{"formula": "aluminum- and gallium-doped Pca2_1 ZrO2 with the two dopants on 6.25% and 6.25% of the cation sites respectively and 3.12% of the O sites vacant for charge compensation", "case": "0 GPa, Zr28Al2Ga2O62 quasirandom supercell, single configuration", "xc": "HSE06 hybrid DFT", "remark": "the polar phase is strongly distorted", "direction-averaged clamped-strain static permittivity": 26.8, "static dielectric constant for E ∥ a (long axis), clamped cell": 20.3, "constant-strain static dielectric constant, b-axis component": 28.2, "clamped static relative permittivity along the polar axis c": 31.9}
{"formula": "InGaZnO4", "sg": "P2/m", "case": "Al on Ga's site next to a vacancy of O, with its cations ordered, on the O site with 1 Ga + 3 In neighbours at a mean 2.15 Å, net spin 1 μB at charge +1 and 0 μB at charge 0, in a metastable form at charge 0", "xc": "DD-r2SCAN", "remark": "one charge is never the lowest (negative U); the pair isn't bound at some charges; such barriers missed their lab check, and real ones can be far lower", "classical electron-capture energy barrier from the crossing of the configuration-coordinate curves, initial charge +1 [eV]": 0.02, "Marcus barrier for electron capture in charge state +1 [eV]": 0.03, "height of the crossing point above the initial-state minimum in the configuration coordinate diagram, hole capture at q = 0 [eV]": 1.54, "nonradiative hole capture barrier in the Marcus approximation, charge state 0 before capture [eV]": 1.84}